TPSS gives B2 IrAl [Pm-3m] (remark: doubtful: the average over energy may be far from the value at the Fermi level itself, and can even change the other way) a density of states within about 0.2 eV of the Fermi level of 0.253 states/eV per atom.

DFT-PBE gives HfMoS4 [Pm] (ε_biax = +2% in the (001) plane) a density of states within about 0.2 eV of the Fermi level of 0.562 states/eV per atom.